Simulation summary

formula	symmetry	case	method	result
AgAu	P4/nmm	m/n superlattice, m = 2, n = 2	PBEsol	(ρλ)_c 9.646 10⁻¹⁶ Ω m²
ZrSnS3Te	P1	m/n superlattice, m = 3, n = 3	PBEsol	hole effective mass (harmonic mean over directions) 4.509 mₑ